Calculated properties

the reaction CH3F* → CH3* + F* on Mo(321) was studied in harmonic transition-state theory on r2SCAN+rVV10//rev-vdW-DF2 (remark: the same calculation in rev-vdW-DF2 missed its lab check on barriers), where its log10 of the forward rate constant in s⁻¹ (200 °C) equals 8.3, its log10 of the forward rate constant in s⁻¹ (300 °C) equals 8.9, its log10 of the forward rate constant in s⁻¹ (400 °C) equals 9.3, its log10 of the backward rate constant in s⁻¹ (300 °C, per site at unit coverages) equals -18.8 and its log10 of the reaction probability per collision from the gas (300 °C) equals -0.7.

Within harmonic transition-state theory on rev-vdW-DF2, the reaction Ru(dmbd)(CO)3* → Ru(CO)3* + dmbd* on Ru(10-15) (dmbd: 2,3-dimethylbutadiene) (remark: this method missed its lab check on barriers; the path may rise further; it probably has a faster way to split; only an estimate, as no saddle converged) is found to have a log10 of the forward rate constant in s⁻¹ (200 °C) of 4.6, a log10 of the forward rate constant in s⁻¹ (300 °C) of 6.2, a log10 of the forward rate constant in s⁻¹ (400 °C) of 7.4, a log10 of the backward rate constant in s⁻¹ (300 °C, per site at unit coverages) of -11.2 and a log10 of the reaction probability per collision from the gas (300 °C) of 0.0.